Relaxed structures from a DFT study of interstitial Zn in GaAlSb2 (P-4m2)

They can include metastable forms and reference structures, such as a clean host or a free molecule. Learned potentials proposed many of the starting structures, and made any amorphous part.

A periodic cell (Al24Ga24Sb48Zn, charge +2), relaxed in r2SCAN+rVV10 with forces of up to 0.17 eV/Å left:
97
Lattice="8.6766 0 -12.2576 4.3383 13.0149 -6.1288 8.6766 4.3383 12.2576" pbc="T T T"
Sb 10.856 13.015 -13.801
Sb 15.161 13.01 -13.791
Sb 10.837 8.706 -13.747
Ga 13.011 13.003 -12.25
Ga 13.013 8.681 -12.239
Sb 17.322 15.178 -10.756
Sb 8.66 2.148 -10.733
Sb 8.664 6.524 -10.73
Sb 13.004 6.519 -10.722
Sb 8.657 10.82 -10.725
Sb 13.011 10.845 -10.726
Al 10.831 2.17 -9.189
Al 10.835 6.505 -9.188
Al 10.84 10.84 -9.199
Al 15.182 10.842 -9.19
Al 15.173 15.173 -9.196
Sb 6.537 4.337 -7.665
Sb 10.833 4.337 -7.66
Sb 6.522 8.675 -7.672
Sb 10.828 8.676 -7.657
Sb 15.167 8.676 -7.651
Sb 10.821 12.999 -7.652
Sb 15.161 13.008 -7.655
Sb 6.502 12.988 -7.617
Ga 8.686 4.336 -6.12
Ga 12.995 4.334 -6.136
Ga 8.675 8.679 -6.119
Ga 12.998 8.672 -6.133
Ga 8.676 13.007 -6.108
Ga 12.992 13.003 -6.142
Ga 17.316 13.02 -6.126
Sb 4.357 2.036 -4.668
Sb 4.352 6.625 -4.665
Sb 8.672 2.164 -4.617
Sb 8.672 6.505 -4.613
Sb 12.999 6.502 -4.621
Sb 8.671 10.839 -4.599
Sb 12.998 10.842 -4.621
Sb 17.337 10.843 -4.613
Sb 4.32 10.861 -4.598
Sb 12.975 15.173 -4.631
Sb 17.326 15.184 -4.614
Zn 3.788 4.328 -3.483
Al 6.522 2.14 -3.064
Al 6.518 6.533 -3.065
Al 10.84 6.509 -3.071
Al 15.16 6.491 -3.077
Al 6.502 10.845 -3.071
Al 10.842 10.844 -3.065
Al 15.161 10.861 -3.08
Al 15.145 15.168 -3.098
Al 19.49 15.177 -3.081
Al 19.477 10.916 -3.049
Sb 15.104 8.677 -1.565
Sb 6.47 4.338 -1.544
Sb 10.825 4.335 -1.545
Sb 15.147 4.332 -1.535
Sb 6.483 8.687 -1.522
Sb 10.815 8.674 -1.535
Sb 10.822 13.011 -1.53
Sb 15.146 13.018 -1.535
Sb 2.097 4.345 -1.434
Ga 17.299 17.18 -0.155
Ga 4.34 4.338 0.049
Ga 8.679 4.334 -0.004
Ga 12.98 4.332 -0.01
Ga 17.309 4.336 -0.021
Ga 8.655 8.676 -0.013
Ga 12.964 8.673 -0.003
Ga 8.655 13.007 -0.011
Ga 12.982 13.01 -0.01
Ga 17.308 13.009 -0.021
Ga 17.147 8.676 0.07
Sb 4.323 2.156 1.536
Sb 8.645 6.51 1.504
Sb 12.989 6.503 1.507
Sb 8.655 10.838 1.509
Sb 12.994 10.843 1.509
Sb 12.989 15.174 1.515
Al 10.821 6.508 3.034
Al 15.147 6.507 3.047
Al 10.827 10.837 3.038
Al 15.151 10.844 3.049
Al 10.81 15.196 3.034
Al 6.495 2.17 3.072
Al 6.5 6.507 3.072
Al 15.151 15.192 3.05
Sb 6.485 4.34 4.605
Sb 10.766 4.331 4.556
Sb 10.803 8.671 4.591
Sb 10.771 13.017 4.559
Ga 13.014 8.665 6.033
Ga 12.967 13.174 5.977
Ga 8.639 4.328 6.135
Ga 8.651 8.674 6.13
Sb 8.658 6.508 7.645
Al 10.801 6.441 9.208

A periodic cell (Al12Ga12Sb24Zn, charge +2), relaxed in r2SCAN+rVV10:
49
Lattice="-4.3383 -8.6766 -6.1288 4.3383 -8.6766 6.1288 -8.6766 4.3383 6.1288" pbc="T T T"
Al -6.494 -6.463 -3.116
Sb -2.14 -8.721 -1.556
Sb -6.572 -8.627 -1.587
Sb -2.139 -4.361 -1.555
Sb -2.141 -13.071 -1.536
Sb -6.484 -4.327 -1.541
Ga -4.426 -8.763 -0.086
Ga -4.286 -13.061 -0.004
Ga -8.652 -4.356 -0.016
Ga -4.29 -4.347 -0.047
Zn -2.187 -8.38 1.339
Sb 0.031 -15.278 1.523
Sb -4.328 -10.887 1.521
Sb 0.058 -10.933 1.495
Sb 0.001 -6.569 1.524
Sb -8.63 -6.526 1.499
Sb -4.324 -6.524 1.525
Sb -8.651 -2.206 1.508
Sb -4.307 -2.214 1.506
Sb 0.045 -2.233 1.51
Al -2.124 -10.832 3.043
Al -10.812 -2.177 3.05
Al -6.479 -2.166 3.031
Al -2.129 -2.136 3.03
Al -6.512 -10.878 3.082
Al -10.801 -6.578 3.053
Al -6.512 -6.59 3.085
Al 2.193 -6.58 3.1
Al -2.159 -6.373 3.173
Sb -6.402 -4.356 4.531
Sb -6.469 -13.055 4.587
Sb -6.493 -8.73 4.62
Sb 2.221 -8.738 4.608
Sb -2.138 -8.632 4.582
Sb -6.492 -0.034 4.601
Sb -2.145 -4.222 4.665
Ga -8.661 -8.786 6.128
Ga -4.323 -8.723 6.116
Ga 0.055 -8.732 6.105
Ga -8.541 -4.467 6.057
Ga -8.669 -0.046 6.093
Ga -4.345 -0.029 6.144
Ga -8.623 4.266 6.116
Ga -4.322 -4.374 6.169
Sb -4.286 -6.563 7.632
Sb 0.01 -6.561 7.624
Sb -4.336 -2.2 7.654
Al -6.443 -6.531 9.175
Al -2.137 -6.544 9.191

A periodic cell (Al12Ga12Sb24Zn, charge +2), relaxed in r2SCAN+rVV10 with forces of up to 0.11 eV/Å left:
49
Lattice="-4.3383 -8.6766 -6.1288 4.3383 -8.6766 6.1288 -8.6766 4.3383 6.1288" pbc="T T T"
Al -6.437 -6.5 -3.095
Sb -2.138 -8.707 -1.578
Sb -6.505 -4.334 -1.559
Sb -2.13 -4.348 -1.596
Sb -2.098 -13.034 -1.543
Sb -6.439 -8.606 -1.48
Ga -4.33 -4.354 -0.069
Ga -4.239 -13.036 -0.014
Ga -8.625 -8.691 0.01
Ga -4.246 -8.705 0.005
Ga -8.653 -4.346 -0.001
Sb 0.057 -15.209 1.484
Sb -4.29 -10.876 1.513
Sb 0.045 -10.883 1.49
Sb -8.631 -6.517 1.498
Sb -4.271 -6.509 1.524
Sb 0.047 -6.544 1.483
Sb -8.623 -2.172 1.493
Sb -4.263 -2.187 1.526
Sb 0.025 -2.181 1.481
Zn -1.982 -4.356 1.561
Al -6.463 -10.857 3.048
Al -2.112 -10.848 3.034
Al -10.8 -6.554 3.049
Al -10.797 -2.207 3.025
Al -6.475 -2.204 3.046
Al -2.106 -6.603 3.122
Al -6.483 -6.492 3.071
Al -2.115 -2.083 3.136
Sb 2.195 -8.668 4.543
Sb -6.389 -0.001 4.528
Sb -6.468 -13.019 4.59
Sb -6.449 -8.681 4.56
Sb -6.486 -4.336 4.599
Sb -2.111 -4.341 4.591
Sb -2.108 -8.745 4.653
Ga -8.568 -0.041 6.007
Ga -8.604 -8.705 6.096
Ga -4.316 -8.682 6.114
Ga 0.095 -8.681 6.13
Ga -8.672 -4.398 6.087
Ga -4.327 -4.364 6.104
Sb -4.283 -6.52 7.62
Sb 0.055 -6.523 7.646
Sb -4.276 -2.197 7.612
Al -6.459 -6.484 9.144
Al -2.126 -6.48 9.163
Al -6.437 -2.151 9.162
Ga -4.326 -4.331 12.184

A periodic cell (Al24Ga24Sb48Zn), relaxed in r2SCAN+rVV10 with forces of up to 0.17 eV/Å left:
97
Lattice="8.6766 0 -12.2576 4.3383 13.0149 -6.1288 8.6766 4.3383 12.2576" pbc="T T T"
Al 10.859 10.842 -15.31
Sb 10.836 8.662 -13.787
Sb 10.831 13.03 -13.793
Sb 15.201 13.024 -13.794
Ga 8.681 4.333 -12.256
Ga 13.02 8.67 -12.294
Ga 13.016 13.034 -12.307
Ga 8.683 8.68 -12.245
Ga 8.685 13.013 -12.238
Sb 13.022 10.859 -10.809
Sb 8.682 2.168 -10.732
Sb 8.68 6.506 -10.733
Sb 13.017 6.521 -10.741
Sb 8.709 10.848 -10.713
Sb 17.369 15.155 -10.736
Al 10.853 2.169 -9.197
Al 6.513 6.508 -9.19
Al 10.851 6.471 -9.196
Al 6.526 10.841 -9.195
Al 10.917 10.838 -9.158
Al 15.163 10.851 -9.202
Sb 6.508 4.339 -7.653
Sb 10.851 4.32 -7.638
Sb 10.831 8.623 -7.63
Sb 15.211 8.644 -7.641
Sb 6.503 8.68 -7.65
Sb 6.506 13.004 -7.641
Sb 10.82 13.051 -7.638
Sb 15.206 13.052 -7.643
Zn 13.053 10.779 -7.538
Ga 4.345 4.34 -6.123
Ga 8.675 4.335 -6.128
Ga 13.014 4.295 -6.117
Ga 13.021 8.527 -6.054
Ga 4.34 8.672 -6.12
Ga 8.662 8.667 -6.111
Ga 4.345 13.002 -6.114
Ga 8.659 13.027 -6.108
Ga 17.372 13.03 -6.118
Ga 13.007 13.113 -6.086
Sb 4.344 2.178 -4.598
Sb 8.684 2.165 -4.611
Sb 4.347 6.508 -4.597
Sb 8.68 6.502 -4.599
Sb 4.35 10.841 -4.591
Sb 8.675 10.85 -4.602
Sb 13.028 10.842 -4.599
Sb 17.349 10.848 -4.615
Sb 17.362 15.193 -4.583
Sb 13.016 6.401 -4.511
Sb 13.018 15.249 -4.534
Al 2.18 2.159 -3.052
Al 6.512 2.19 -3.066
Al 10.855 2.195 -3.072
Al 6.517 6.498 -3.06
Al 6.513 10.837 -3.052
Al 10.843 10.843 -3.062
Al 10.821 6.495 -3.029
Al 15.21 6.482 -3.028
Al 15.202 10.842 -3.05
Al 15.203 15.193 -3.029
Sb 2.17 4.339 -1.524
Sb 6.513 4.344 -1.511
Sb 10.834 4.341 -1.495
Sb 15.192 4.322 -1.499
Sb 6.528 8.664 -1.525
Sb 10.855 8.681 -1.521
Sb 15.185 8.671 -1.517
Sb 10.861 13.015 -1.523
Sb 15.19 13.015 -1.507
Ga 4.34 4.343 -0.001
Ga 13.015 4.335 0.012
Ga 8.672 4.356 0.02
Ga 8.689 8.684 -0.001
Ga 13.018 8.676 0.005
Ga 8.688 12.998 -0.013
Ga 13.021 13.014 0.009
Sb 4.345 2.187 1.532
Sb 8.687 6.532 1.528
Sb 13.011 6.513 1.525
Sb 13.022 10.849 1.528
Sb 8.685 10.851 1.524
Sb 13.028 15.185 1.53
Al 6.497 2.177 3.094
Al 6.511 6.486 3.055
Al 10.85 6.501 3.075
Al 15.182 6.513 3.055
Al 10.852 10.838 3.062
Al 10.859 15.177 3.07
Sb 6.498 4.345 4.629
Sb 10.854 4.346 4.633
Sb 10.859 8.675 4.606
Sb 10.855 13.007 4.606
Ga 8.677 4.336 6.14
Ga 8.7 8.659 6.143
Sb 8.684 6.502 7.672
Al 10.842 10.838 9.183

A periodic cell (Al12Ga12Sb24Zn), relaxed in r2SCAN+rVV10:
49
Lattice="-4.3383 -8.6766 -6.1288 4.3383 -8.6766 6.1288 -8.6766 4.3383 6.1288" pbc="T T T"
Al -2.223 -10.798 -3.053
Zn -4.384 -8.676 -3.085
Al -6.487 -6.54 -3.053
Sb -2.173 -4.379 -1.596
Sb -2.161 -12.969 -1.533
Sb -6.495 -4.357 -1.531
Sb -6.624 -8.689 -1.43
Sb -2.123 -8.657 -1.446
Ga -4.32 -13.01 0.001
Ga -8.673 -4.342 -0.012
Ga -4.305 -4.344 -0.032
Ga -4.364 -8.672 0.051
Ga 0.061 -8.659 0.088
Sb -0.003 -15.104 1.434
Sb -0.011 -2.257 1.435
Sb -4.336 -10.856 1.543
Sb 0.007 -10.851 1.524
Sb -4.34 -6.476 1.533
Sb 0.01 -6.482 1.538
Sb -8.671 -2.175 1.507
Sb -4.327 -2.202 1.518
Sb -8.721 -6.473 1.557
Al -6.515 -6.465 3.049
Al -10.858 -2.202 3.026
Al -2.163 -10.855 3.075
Al -6.507 -10.848 3.062
Al -2.167 -6.503 3.072
Al 2.148 -6.502 3.121
Al -6.497 -2.191 3.057
Al -2.156 -2.156 3.067
Sb -6.454 -8.651 4.538
Sb -6.498 -13.014 4.58
Sb -2.148 -8.68 4.597
Sb 2.137 -8.694 4.604
Sb -6.506 -4.333 4.629
Sb -2.151 -4.329 4.596
Sb -6.471 -0.013 4.568
Ga -8.621 -8.576 6.033
Ga -8.666 -0.099 6.015
Ga -4.321 -8.679 6.115
Ga -4.323 -4.349 6.131
Ga -0.003 -8.695 6.158
Ga -4.436 -0.019 6.269
Sb -4.323 -6.518 7.644
Sb 0.024 -6.509 7.646
Sb -4.372 -2.226 7.711
Al -6.495 -6.517 9.183
Al -2.149 -6.508 9.181
Ga -4.342 -4.341 12.217

A periodic cell (Al12Ga12Sb24Zn, charge +1, atomic moments summing to 0.5 μB), relaxed in r2SCAN+rVV10:
49
Lattice="-4.3383 -8.6766 -6.1288 4.3383 -8.6766 6.1288 -8.6766 4.3383 6.1288" pbc="T T T"
Al -2.174 -10.835 -3.059
Zn -4.351 -8.673 -3.058
Al -6.518 -6.507 -3.059
Sb -2.194 -4.355 -1.554
Sb -2.18 -13.005 -1.533
Sb -6.593 -8.681 -1.461
Sb -2.104 -8.672 -1.459
Sb -6.501 -4.34 -1.528
Ga -4.334 -13.018 0.006
Ga -8.674 -4.335 -0.013
Ga -4.338 -4.335 -0.003
Ga -4.348 -8.68 0.051
Sb -0.006 -15.123 1.46
Sb -4.337 -10.863 1.533
Sb 0 -10.852 1.54
Sb -8.684 -6.479 1.536
Sb -4.337 -6.487 1.526
Sb 0.004 -6.502 1.542
Sb -8.672 -2.175 1.508
Sb -4.333 -2.173 1.514
Sb -0.001 -2.228 1.458
Al -10.838 -2.179 3.049
Al -6.507 -10.845 3.06
Al -2.175 -10.842 3.078
Al -6.504 -6.504 3.061
Al -2.174 -6.511 3.074
Al 2.172 -6.512 3.085
Al -6.504 -2.178 3.055
Al -2.175 -2.175 3.068
Sb -6.492 -13.01 4.584
Sb -6.469 -8.675 4.575
Sb -2.165 -8.676 4.604
Sb 2.142 -8.688 4.598
Sb -6.485 -4.339 4.593
Sb -2.153 -4.339 4.6
Sb -6.497 0.002 4.566
Ga -8.652 -8.577 6.043
Ga -8.679 -0.101 6.04
Ga -4.327 -8.676 6.132
Ga -0.007 -8.683 6.135
Ga -4.325 -4.352 6.122
Ga -8.569 -4.336 6.204
Ga -4.448 -0.008 6.232
Sb -4.331 -6.512 7.643
Sb 0.005 -6.514 7.641
Sb -4.347 -2.209 7.672
Al -6.491 -6.514 9.189
Al -2.164 -6.495 9.179
Ga -4.339 -4.334 12.203

A periodic cell (Al12Ga12Sb24Zn, charge +2), relaxed in HSE06 with forces of up to 0.11 eV/Å left:
49
Lattice="-4.3383 -8.6766 -6.1288 4.3383 -8.6766 6.1288 -8.6766 4.3383 6.1288" pbc="T T T"
Al -2.223 -10.844 -3.055
Al -6.414 -6.452 -3.132
Al -2.189 -6.501 -3.078
Sb -2.204 -8.662 -1.554
Sb -2.219 -4.32 -1.567
Sb -2.201 -13.01 -1.535
Sb -6.448 -8.688 -1.492
Sb -6.55 -4.333 -1.547
Ga -4.381 -12.831 -0.059
Ga -0.038 -12.975 -0.013
Ga -0.046 -8.663 -0.017
Ga -8.729 -4.366 -0.029
Ga -4.375 -4.299 -0.025
Ga -4.253 -8.576 0.102
Ga -0.169 -4.286 0.094
Sb 0.035 -15.182 1.444
Sb -0.051 -10.822 1.505
Sb -8.731 -6.509 1.527
Sb -0.041 -6.505 1.509
Sb -8.727 -2.19 1.477
Sb -4.378 -2.138 1.512
Sb -0.047 -2.108 1.539
Sb -4.38 -10.774 1.556
Sb -4.373 -6.411 1.556
Al 2.105 -10.828 3.045
Al -6.562 -2.199 3.01
Al -2.223 -2.164 3.049
Al -6.565 -10.84 3.058
Al -2.19 -10.828 3.063
Al -6.555 -6.511 3.057
Al -2.19 -6.491 3.065
Al 2.099 -6.494 3.064
Zn -4.382 1.095 3.819
Sb -6.553 -13.03 4.56
Sb -6.572 -8.679 4.571
Sb -2.209 -8.662 4.581
Sb 2.122 -8.666 4.57
Sb -6.573 -4.339 4.567
Sb -2.221 -4.326 4.586
Sb -6.665 -0.039 4.605
Ga -4.394 -8.722 6.069
Ga -0.042 -8.682 6.09
Ga 4.289 -8.677 6.078
Ga -4.406 -4.366 6.074
Ga -4.402 -0.063 6.253
Sb -0.036 -6.437 7.55
Sb -4.459 -6.547 7.563
Sb -4.402 -2.256 7.665
Al -2.349 -6.472 9.111

A periodic cell (Al12Ga12Sb24Zn, charge +1, net moment 1 μB), relaxed in HSE06 with forces of up to 0.13 eV/Å left:
49
Lattice="-4.3383 -8.6766 -6.1288 4.3383 -8.6766 6.1288 -8.6766 4.3383 6.1288" pbc="T T T"
Al -6.508 -6.537 -3.062
Al -2.168 -10.898 -3.017
Al -2.174 -6.476 -3.019
Sb -6.412 -4.334 -1.596
Sb -2.183 -13.066 -1.5
Sb -6.511 -8.678 -1.513
Sb -2.181 -8.688 -1.506
Sb -2.167 -4.304 -1.505
Ga -8.568 -4.329 -0.071
Ga -4.359 -8.688 0.033
Ga -4.322 -4.344 0.032
Sb 0.001 -15.184 1.518
Sb -4.34 -10.861 1.535
Sb 0.004 -10.848 1.51
Sb -8.676 -6.513 1.514
Sb -4.337 -6.514 1.538
Sb -0.015 -6.511 1.523
Zn -10.817 -4.348 1.491
Sb -8.675 -2.152 1.519
Sb -4.334 -2.168 1.532
Sb -0.003 -2.187 1.532
Al -2.159 -10.819 3.044
Al -6.508 -10.823 3.062
Al -6.504 -6.489 3.071
Al -2.171 -6.507 3.074
Al -6.5 -2.182 3.073
Al -2.179 -2.162 3.089
Sb -6.495 -13.011 4.58
Sb -6.511 -8.663 4.587
Sb -2.169 -8.677 4.598
Sb 2.108 -8.681 4.555
Sb -6.5 -4.337 4.601
Sb -2.165 -4.339 4.597
Sb -6.514 -0.007 4.587
Ga -8.667 -8.668 6.118
Ga -4.345 -8.651 6.114
Ga -0.017 -8.678 6.145
Ga 4.267 -8.686 6.075
Ga -8.657 -4.338 6.129
Ga -4.331 -4.334 6.131
Ga -0.018 -4.349 6.147
Ga -8.663 -0.018 6.127
Ga -4.355 -0.022 6.122
Sb -4.335 -6.499 7.655
Sb 0.002 -6.514 7.666
Sb -4.339 -2.176 7.66
Al -6.51 -6.515 9.176
Al -2.169 -6.524 9.191
Al -6.518 -2.17 9.175

A periodic cell (Al12Ga12Sb24Zn), relaxed in HSE06:
49
Lattice="-4.3383 -8.6766 -6.1288 4.3383 -8.6766 6.1288 -8.6766 4.3383 6.1288" pbc="T T T"
Al -6.499 -6.529 -3.065
Al -2.172 -10.851 -3.045
Al -2.185 -6.515 -3.047
Sb -6.416 -4.33 -1.596
Sb -2.197 -13.04 -1.526
Sb -6.485 -8.686 -1.523
Sb -2.193 -8.686 -1.471
Sb -2.18 -4.328 -1.523
Ga -0.018 -13.012 -0.024
Ga 0.009 -8.669 0.011
Ga -0.008 -4.359 -0.011
Ga -8.565 -4.318 -0.048
Ga -4.324 -4.334 0.025
Ga -4.346 -8.691 0.07
Sb -0.013 -15.175 1.506
Sb 0.015 -10.851 1.491
Sb -8.664 -6.521 1.509
Sb -0.005 -6.498 1.522
Zn -10.812 -4.346 1.501
Sb -4.336 -2.166 1.537
Sb -0.015 -2.222 1.528
Sb -8.673 -2.125 1.52
Sb -4.351 -10.879 1.553
Sb -4.345 -6.499 1.55
Al -2.144 -10.828 3.032
Al 2.154 -10.861 3.058
Al -6.519 -10.836 3.07
Al -6.513 -6.498 3.077
Al -2.163 -6.499 3.068
Al 2.159 -6.506 3.06
Al -6.506 -2.16 3.065
Al -2.17 -2.179 3.081
Sb -6.483 -13.011 4.587
Sb -6.509 -8.669 4.598
Sb -2.15 -8.677 4.583
Sb 2.134 -8.685 4.552
Sb -6.515 -4.327 4.592
Sb -2.174 -4.345 4.613
Sb -6.516 0.003 4.595
Ga 0.005 -8.683 6.131
Ga 4.294 -8.699 6.101
Ga -4.322 -8.646 6.114
Ga -4.351 -4.332 6.134
Ga -4.331 -0.018 6.11
Ga -0.013 -4.363 6.153
Sb -4.347 -6.495 7.657
Sb -0.003 -6.529 7.673
Sb -4.343 -2.17 7.657
Al -2.175 -6.512 9.191

A periodic cell (Al12Ga12Sb24Zn, charge +1, net moment 1 μB), relaxed in HSE06:
49
Lattice="-4.3383 -8.6766 -6.1288 4.3383 -8.6766 6.1288 -8.6766 4.3383 6.1288" pbc="T T T"
Al -6.474 -6.492 -3.154
Al -2.236 -10.848 -3.082
Al -2.213 -6.513 -3.077
Sb -2.213 -13.02 -1.568
Sb -6.558 -8.675 -1.557
Sb -2.219 -8.682 -1.563
Sb -6.536 -4.321 -1.572
Sb -2.205 -4.338 -1.569
Zn -8.725 -6.584 -1.533
Ga -0.042 -12.998 -0.051
Ga -4.378 -8.665 -0.024
Ga -0.055 -8.678 -0.027
Ga -4.362 -4.35 -0.023
Ga -8.72 -4.282 0.022
Ga -0.053 -4.329 -0.014
Sb 0.013 -15.184 1.444
Sb -4.383 -10.844 1.48
Sb -0.047 -10.849 1.489
Sb -8.727 -6.549 1.511
Sb -4.369 -6.507 1.494
Sb -0.041 -6.51 1.486
Sb -4.382 -2.182 1.487
Sb -0.055 -2.168 1.508
Sb -8.716 -2.119 1.534
Al -6.532 -10.854 3.026
Al 2.109 -10.852 3.034
Al -2.219 -10.821 3.016
Al -6.53 -6.506 3.025
Al -2.202 -6.496 3.03
Al -6.528 -2.18 3.032
Al -2.231 -2.172 3.031
Al 2.093 -6.525 3.061
Sb -6.564 -8.683 4.536
Sb -6.564 -13.027 4.56
Sb -2.211 -8.666 4.556
Sb 2.114 -8.695 4.574
Sb -6.577 -4.344 4.554
Sb -2.219 -4.335 4.562
Sb -6.552 -0.01 4.571
Ga -4.396 -8.702 6.055
Ga -0.053 -8.702 6.097
Ga 4.278 -8.7 6.101
Ga -4.401 -4.394 6.059
Ga -0.045 -4.323 6.081
Ga -4.388 -0.155 6.202
Sb -4.433 -6.55 7.578
Sb -0.031 -6.504 7.596
Sb -4.398 -2.309 7.686
Al -2.272 -6.511 9.089

A periodic cell (Al12Ga12Sb24Zn, charge +2), relaxed in DD-RSH-CAM:
49
Lattice="-4.3383 -8.6766 -6.1288 4.3383 -8.6766 6.1288 -8.6766 4.3383 6.1288" pbc="T T T"
Al -2.222 -10.846 -3.056
Al -6.406 -6.454 -3.139
Al -2.187 -6.502 -3.077
Sb -2.203 -8.664 -1.561
Sb -6.551 -4.338 -1.554
Sb -2.219 -4.32 -1.575
Sb -2.199 -13.011 -1.542
Sb -6.439 -8.686 -1.491
Ga -4.381 -12.826 -0.062
Ga -0.038 -12.972 -0.014
Ga -0.047 -8.664 -0.017
Ga -8.729 -4.367 -0.028
Ga -4.375 -4.298 -0.026
Ga -4.248 -8.575 0.106
Ga -0.174 -4.285 0.099
Sb 0.043 -15.182 1.444
Sb -0.053 -10.82 1.512
Sb -8.732 -6.513 1.529
Sb -0.042 -6.507 1.514
Sb -8.726 -2.19 1.484
Sb -4.379 -2.135 1.518
Sb -0.047 -2.105 1.549
Sb -4.38 -10.773 1.566
Sb -4.373 -6.408 1.564
Al 2.103 -10.827 3.046
Al -6.562 -2.196 3.013
Al -6.564 -10.842 3.061
Al -2.191 -10.83 3.065
Al -6.557 -6.512 3.055
Al -2.189 -6.492 3.065
Al 2.097 -6.494 3.065
Al -2.224 -2.16 3.053
Zn -4.382 1.102 3.824
Sb -6.551 -13.036 4.552
Sb -6.572 -8.679 4.565
Sb -2.209 -8.662 4.575
Sb 2.122 -8.665 4.566
Sb -6.574 -4.339 4.56
Sb -2.221 -4.325 4.579
Sb -6.675 -0.037 4.605
Ga -4.394 -8.725 6.067
Ga -0.042 -8.677 6.092
Ga 4.291 -8.68 6.076
Ga -4.406 -4.367 6.07
Ga -4.402 -0.075 6.257
Sb -0.037 -6.424 7.549
Sb -4.468 -6.548 7.563
Sb -4.402 -2.266 7.678
Al -2.357 -6.474 9.102

A periodic cell (Al12Ga12Sb24Zn, charge +1, net moment 1 μB), relaxed in DD-RSH-CAM:
49
Lattice="-4.3383 -8.6766 -6.1288 4.3383 -8.6766 6.1288 -8.6766 4.3383 6.1288" pbc="T T T"
Al -6.509 -6.539 -3.065
Al -2.168 -10.914 -3.005
Al -2.171 -6.458 -3.006
Sb -6.41 -4.337 -1.606
Sb -2.183 -13.076 -1.497
Sb -6.507 -8.678 -1.519
Sb -2.181 -8.688 -1.511
Sb -2.166 -4.289 -1.503
Ga -8.556 -4.332 -0.079
Ga -4.359 -8.686 0.033
Ga -4.324 -4.339 0.033
Sb 0.003 -15.186 1.525
Sb -4.338 -10.86 1.541
Sb 0.002 -10.845 1.509
Sb -8.672 -6.516 1.523
Sb -4.339 -6.51 1.539
Sb -0.014 -6.51 1.529
Zn -10.817 -4.348 1.491
Sb -8.674 -2.15 1.523
Sb -4.335 -2.168 1.54
Sb -0.005 -2.187 1.538
Al -2.157 -10.819 3.044
Al -6.509 -10.823 3.058
Al -6.501 -6.49 3.075
Al -2.172 -6.507 3.072
Al -6.5 -2.181 3.073
Al -2.178 -2.163 3.09
Sb 2.098 -8.684 4.545
Sb -6.494 -13.01 4.572
Sb -6.512 -8.666 4.582
Sb -2.169 -8.676 4.593
Sb -6.498 -4.335 4.596
Sb -2.167 -4.341 4.592
Sb -6.514 -0.01 4.585
Ga -8.666 -8.67 6.12
Ga -0.021 -8.68 6.146
Ga 4.253 -8.685 6.064
Ga -4.345 -8.65 6.112
Ga -8.656 -4.334 6.128
Ga -4.33 -4.336 6.131
Ga -0.022 -4.348 6.15
Ga -8.661 -0.017 6.13
Ga -4.352 -0.021 6.119
Sb -4.332 -6.5 7.66
Sb 0 -6.515 7.669
Sb -4.341 -2.174 7.662
Al -6.512 -6.513 9.169
Al -2.167 -6.527 9.193
Al -6.518 -2.172 9.174

A periodic cell (Al12Ga12Sb24Zn), relaxed in DD-RSH-CAM:
49
Lattice="-4.3383 -8.6766 -6.1288 4.3383 -8.6766 6.1288 -8.6766 4.3383 6.1288" pbc="T T T"
Al -6.501 -6.532 -3.068
Al -2.173 -10.867 -3.038
Al -2.182 -6.502 -3.034
Sb -6.409 -4.335 -1.608
Sb -2.197 -13.051 -1.52
Sb -6.483 -8.685 -1.527
Sb -2.194 -8.688 -1.48
Sb -2.177 -4.311 -1.522
Ga -8.552 -4.321 -0.058
Ga -0.015 -13.013 -0.02
Ga -4.323 -4.334 0.024
Ga -4.346 -8.689 0.068
Sb -0.011 -15.178 1.514
Sb 0.009 -10.847 1.493
Sb -8.661 -6.521 1.517
Sb -0.007 -6.5 1.527
Zn -10.812 -4.346 1.499
Sb -4.335 -2.169 1.542
Sb -0.02 -2.216 1.531
Sb -8.671 -2.127 1.525
Sb -4.345 -10.874 1.557
Sb -4.345 -6.497 1.552
Al -2.143 -10.827 3.034
Al 2.152 -10.857 3.052
Al -6.517 -10.836 3.064
Al -6.509 -6.499 3.08
Al -2.166 -6.499 3.067
Al 2.157 -6.507 3.059
Al -6.504 -2.161 3.067
Al -2.172 -2.179 3.084
Sb 2.12 -8.687 4.543
Sb -6.482 -13.01 4.579
Sb -6.511 -8.674 4.593
Sb -2.153 -8.675 4.579
Sb -6.513 -4.327 4.588
Sb -2.176 -4.345 4.609
Sb -6.512 0.002 4.593
Ga -0.001 -8.685 6.134
Ga 4.281 -8.696 6.09
Ga -4.324 -8.646 6.114
Ga -8.668 -4.329 6.137
Ga -4.35 -4.333 6.135
Ga -8.681 -0.019 6.12
Ga -4.329 -0.016 6.112
Ga -0.016 -4.361 6.156
Sb -4.345 -6.497 7.662
Sb -0.003 -6.529 7.675
Sb -4.345 -2.169 7.661
Al -2.173 -6.515 9.191
